Simulation summary

r2SCAN meta-GGA gives Sr2ScO3 (P4/nmm, no. 129) a ΔHf of -3.11 eV atom⁻¹. r2SCAN meta-GGA gives Ba4CoFeN4 (Pnma, no. 62) a ΔHf of -0.64 eV atom⁻¹. r²SCAN+U gives Eu2MoO4 (Pbca, no. 61) a ΔHf of -2.85 eV atom⁻¹. r²SCAN+rVV10 gives PdIn2Se4 (P4/mcc) a ΔHf of -0.58 eV atom⁻¹. r²SCAN+rVV10 predicts that CaHg3As6O18Br2 (P-1) has a ΔHf of -1.35 eV atom⁻¹. r²SCAN+rVV10 predicts that LaNbSe4 (P2/c, no. 13) has a ΔHf of -1.41 eV atom⁻¹. r2SCAN meta-GGA predicts that Be2InSi2N5 (R-3m, no. 166) has a ΔHf of -0.72 eV atom⁻¹. r2SCAN meta-GGA gives AgBi2Te4 (R-3m, no. 166) a ΔHf of -0.19 eV atom⁻¹. rev-vdW-DF2 predicts that HfTe4 (Ibam, no. 72) has a ΔHf of -0.40 eV atom⁻¹. r²SCAN+rVV10 gives Mn2Au2Te (P4/nmm, no. 129) a ΔHf of -0.37 eV atom⁻¹. r2SCAN meta-GGA predicts that MnNiSi (Pnma, no. 62) has a ΔHf of -0.53 eV atom⁻¹. r2SCAN meta-GGA gives Mg2Al2O5 (Amm2, no. 38) a ΔHf of -3.16 eV atom⁻¹. r2SCAN meta-GGA predicts that NaCaGd2Y3O5Br2Cl4 (Cm, no. 8) has a ΔHf of -3.00 eV atom⁻¹. r2SCAN meta-GGA gives LiMnOs3 (C2/m, no. 12) a ΔHf of 0.02 eV atom⁻¹. r²SCAN+rVV10 predicts that MgB4O7 (P6_122, no. 178) has a ΔHf of -2.71 eV atom⁻¹. r2SCAN meta-GGA predicts that Rh3F4 (P3, no. 143) has a ΔHf of -1.31 eV atom⁻¹. r²SCAN+rVV10 predicts that ZnGaPS (Pbcn, no. 60) has a ΔHf of -0.63 eV atom⁻¹. r²SCAN+U+rVV10 predicts that BiTiSiO5 (P-1, no. 2) has a ΔHf of -2.64 eV atom⁻¹. HSE06 hybrid DFT predicts that Mn2FeO3 (Ibam) has a ΔHf of -1.75 eV atom⁻¹. r²SCAN+U gives NaCu3Os4O12 (Im-3, no. 204) a ΔHf of -1.12 eV atom⁻¹. r2SCAN meta-GGA gives KSrTaTcO6 (Cmmm) a ΔHf of -2.69 eV atom⁻¹. r²SCAN+U predicts that KFe2OF5 (P4/mmm, no. 123) has a ΔHf of -2.54 eV atom⁻¹. r2SCAN meta-GGA predicts that ScFeRu2B2 (P-6m2, no. 187) has a ΔHf of 0.05 eV atom⁻¹. r2SCAN meta-GGA predicts that Fe8Rh3Pd (P4/mmm, no. 123) has a ΔHf of -0.15 eV atom⁻¹.